DFT results

When a (110) slab of Ti3Co2NiSi3 in Amm2, #38 (3.5 Å film) is calculated with DFT-PBE, the mean distance to the nearest neighbour is 2.349 Å, the distance between the film's outermost nuclei is 2.716 Å and the shortest distance between two atoms is 2.260 Å.
We ran DFT-PBE on a (010) slab of Mg3ZnO4 in C2/m, #12 (4.5 Å film) and found that its mean distance to the nearest neighbour is 2.048 Å, its distance between the film's outermost nuclei is 2.968 Å and its shortest distance between two atoms is 1.990 Å.
We ran DFT-PBEsol on a 2D sheet of In6Te5S and found that its mean distance to the nearest neighbour is 2.715 Å, its height between the outermost atoms is 5.644 Å, its lattice constant a is 7.261 Å, its mean distance from Te to its 3 nearest neighbours is 2.825 Å and its mean distance from S to its 3 nearest neighbours is 2.543 Å.
We ran DFT-PBE on a (100) slab of SiGeN2O in P21, #4 (19.3 Å film) and found that its mean distance to the nearest neighbour is 1.708 Å, its distance between the film's outermost nuclei is 17.89 Å and its shortest distance between two atoms is 1.623 Å.
When a (100) slab of TaAs (tantalum arsenide) in I41md, #109 (3.5 Å film) is calculated with DFT-r2SCAN, the mean distance to the nearest neighbour is 2.520 Å, the distance between the film's outermost nuclei is 4.878 Å and the shortest distance between two atoms is 2.473 Å.
When a (10-10) slab of 6H-zinc sulfide (7.5 Å film) is calculated with DFT (LDA), the mean distance to the nearest neighbour is 2.191 Å, the distance between the film's outermost nuclei is 6.988 Å and the shortest distance between two atoms is 2.061 Å.
We ran DFT-PBEsol on a (001) slab of TiSe (titanium monoselenide) in Pnma, #62 (6.2 Å film) and found that its mean distance to the nearest neighbour is 2.522 Å, its distance between the film's outermost nuclei is 5.092 Å and its shortest distance between two atoms is 2.504 Å.
We ran DFT (LDA) on a (11-20) slab of MoN (molybdenum mononitride) in P63/mmc, #194 (5.6 Å film) and found that its mean distance to the nearest neighbour is 2.053 Å, its distance between the film's outermost nuclei is 4.047 Å and its shortest distance between two atoms is 2.037 Å.
When a (110) slab of FeAl (iron monoaluminide) in Pm-3m, #221 (8.1 Å film) is calculated with DFT-PBE, the mean distance to the nearest neighbour is 2.511 Å, the distance between the film's outermost nuclei is 6.610 Å and the shortest distance between two atoms is 2.501 Å.
We ran DFT-PBEsol on Li3As (lithium arsenide) in P63/mmc, #194 (remark: doubtful) and found that its mean distance to the nearest neighbour is 2.545 Å.
We ran DFT-PBE on the (001) surface of rock-salt HfN in Fm-3m (6.8 Å film) and found that its mean distance to the nearest neighbour is 2.208 Å, its distance between the film's outermost nuclei is 4.716 Å and its shortest distance between two atoms is 2.141 Å.
We ran DFT-PBEsol on a (010) slab of demicheleite-(I) (bismuth sulfoiodide) in Pnma, #62 (8.3 Å film) and found that its mean distance to the nearest neighbour is 2.688 Å, its distance between the film's outermost nuclei is 6.722 Å and its shortest distance between two atoms is 2.528 Å.
We ran DFT-PBEsol on a (11-20) slab of HfSiC2 in P3m1, #156 (6.6 Å film) and found that its mean distance to the nearest neighbour is 1.929 Å, its distance between the film's outermost nuclei is 5.239 Å and its shortest distance between two atoms is 1.785 Å.
We ran DFT-PBE on a (001) slab of TiGeSi in C2/c, #15 (6.5 Å film) and found that its mean distance to the nearest neighbour is 2.567 Å, its distance between the film's outermost nuclei is 4.765 Å and its shortest distance between two atoms is 2.458 Å.
We ran DFT-PBEsol on the (100) surface of GeSi2C2Sn in Imm2 (6.2 Å film) and found that its mean distance to the nearest neighbour is 1.991 Å, its distance between the film's outermost nuclei is 5.117 Å and its shortest distance between two atoms is 1.770 Å.
We ran DFT-PBE on a (11-20) slab of HfNbN2 in P-6m2, #187 (4.6 Å film) and found that its mean distance to the nearest neighbour is 2.045 Å, its distance between the film's outermost nuclei is 2.958 Å and its shortest distance between two atoms is 1.984 Å.
When a (110) slab of chalcopyrite magnesium germanium phosphide (4.1 Å film) is calculated with DFT-r2SCAN, the mean distance to the nearest neighbour is 2.273 Å, the distance between the film's outermost nuclei is 2.954 Å and the shortest distance between two atoms is 2.191 Å.
We ran r²SCAN+D3(BJ) on a sheet of BiSbSeTe2 in P2/m (2 layers) and found that its mean distance to the nearest neighbour is 2.997 Å, its height between the outermost atoms is 17.41 Å and its mean spacing of the layers is 10.24 Å.
When a (010) slab of IrPd2NiGe2 in P21/m, #11 (5.7 Å film) is calculated with DFT-PBE, the mean distance to the nearest neighbour is 2.437 Å, the distance between the film's outermost nuclei is 4.016 Å and the shortest distance between two atoms is 2.349 Å.
We ran DFT-PBE on the (001) surface of pyrite-type PtBi2 in Pa-3 (13.7 Å film) and found that its mean distance to the nearest neighbour is 2.775 Å, its distance between the film's outermost nuclei is 11.75 Å and its shortest distance between two atoms is 2.761 Å.
We ran DFT-PBE on a (010) slab of WMo3N2 in Imm2, #44 (8.5 Å film) and found that its mean distance to the nearest neighbour is 2.081 Å, its distance between the film's outermost nuclei is 6.726 Å and its shortest distance between two atoms is 2.004 Å.
We ran DFT-PBEsol on a (111) film of NiSi2 (about 9 Å thick, with W for the outermost Si) (remark: doubtful) and found that its mean distance to the nearest neighbour is 2.325 Å.
We ran DFT-PBEsol on a (001) slab of B20 manganese monosilicide (9.0 Å film) and found that its mean distance to the nearest neighbour is 2.310 Å, its distance between the film's outermost nuclei is 7.542 Å and its shortest distance between two atoms is 2.273 Å.
When a (100) slab of In2GaSb3 in I-4m2, #119 (9.2 Å film) is calculated with DFT-PBE, the mean distance to the nearest neighbour is 2.781 Å, the distance between the film's outermost nuclei is 7.579 Å and the shortest distance between two atoms is 2.682 Å.
When a (010) slab of CaHfSi2 in Amm2, #38 (4.0 Å film) is calculated with DFT (LDA), the mean distance to the nearest neighbour is 2.582 Å, the distance between the film's outermost nuclei is 2.845 Å and the shortest distance between two atoms is 2.388 Å.
We ran DFT-r2SCAN on a (100) slab of trirutile magnesium antimonate (7.0 Å film) and found that its mean distance to the nearest neighbour is 1.944 Å, its distance between the film's outermost nuclei is 6.859 Å and its shortest distance between two atoms is 1.854 Å.
When a (11-20) slab of AuAg3 in R-3m, #166 (4.4 Å film) is calculated with DFT-PBE, the mean distance to the nearest neighbour is 2.861 Å, the distance between the film's outermost nuclei is 2.851 Å and the shortest distance between two atoms is 2.826 Å.
We ran DFT-r2SCAN on the (100) surface of GaAl4Sb5 in Imm2 (8.7 Å film) and found that its mean distance to the nearest neighbour is 2.656 Å, its distance between the film's outermost nuclei is 7.129 Å and its shortest distance between two atoms is 2.632 Å.
When a (11-20) slab of HfMoN2 in P-6m2, #187 (4.4 Å film) is calculated with DFT-PBEsol, the mean distance to the nearest neighbour is 2.082 Å, the distance between the film's outermost nuclei is 2.967 Å and the shortest distance between two atoms is 2.018 Å.
When a 2D sheet of AuBiAsCl in R3m, #160 (3 layers) is calculated with PBE+D3(BJ), the mean distance to the nearest neighbour is 2.762 Å, the height between the outermost atoms is 20.77 Å and the mean spacing of the layers is 7.801 Å.
We ran DFT-PBEsol on the (100) surface of AlB2N2P in Imm2 (5.1 Å film) and found that its mean distance to the nearest neighbour is 1.553 Å, its distance between the film's outermost nuclei is 7.186 Å and its shortest distance between two atoms is 1.328 Å.
When the (0001) surface of β-Si3N4 in P63/m (4.4 Å film) is calculated with DFT-PBE, the mean distance to the nearest neighbour is 1.675 Å, the distance between the film's outermost nuclei is 3.613 Å and the shortest distance between two atoms is 1.616 Å.